Computed values

* GeSi2C3 in Cm, monoclinic, +1% biaxial strain in the (001) plane: vdW-DF2 volume 12 A^3/atom
* HfCuGe in P63/mmc, hexagonal: HSE06 hybrid DFT volume 16 A^3/atom